compound	space group	functional	bulk modulus [GPa]
GeSSnTe	R3m, no. 160	DFT (PBEsol)	46